First-principles data

* MgCdZn$_6$O$_8$ (Pm): DFT (PBE) electron effective mass 0.15 m_e
* CdTeMoO6 (P-421m), sheet, 2 layers: optB88-vdW electron effective mass 1.10 m_e
* beta-ZrNCl, 2D sheet, 1 monolayer: rev-vdW-DF2 electron effective mass 0.58 m_e
* Y3AlO6 (R3): r2SCAN meta-GGA electron effective mass 0.62 m_e
* Pb$_2$GeSi$_9$C$_{12}$ (P3m1): PW91 electron effective mass 0.66 m_e
* PtZnO$_2$ (P4/nmm), 2D sheet, 1 monolayer: LAK electron effective mass 0.20 m_e
* Na$_2$S$_3$ (Cmc2$_1$): r2SCAN meta-GGA electron effective mass 0.52 m_e
* K2O6BrCl (R3m): r²SCAN+D3(BJ)-ATM electron effective mass 0.89 m_e
* BaSrZr$_2$O$_6$ (R3m): DFT (PBEsol) electron effective mass 0.58 m_e
* Re$_3$S$_4$Cl (P$\bar{1}$): PBE+D3(BJ) (remark: doubtful) electron effective mass 1.15 m_e
* SnSiO4 (Pc): DFT (PBEsol) electron effective mass 0.64 m_e
* HfPtS$_4$ (P2/m): DFT (PBEsol) electron effective mass 0.43 m_e
* Cd$_4$P$_6$ICl (C2): DFT (PBEsol) electron effective mass 0.31 m_e
* InVO3 (R-3): DFT (PBEsol) electron effective mass 3.10 m_e
* La$_4$Hf$_3$TiO$_{14}$ (R$\bar{3}$m): r2SCAN meta-GGA electron effective mass 2.44 m_e
* ordered MoS$_{1.5}$Se$_{0.5}$ (Pm), 2D sheet, 1 monolayer: rev-vdW-DF2 electron effective mass 0.53 m_e